First-principles data

formula, symmetry, system, theory, density of states within about 0.2 eV of the Fermi level [states/eV per atom]
Pd5Cu3, P4/mmm, +0.75% shear strain between [100] and [001], rVV10, 1.093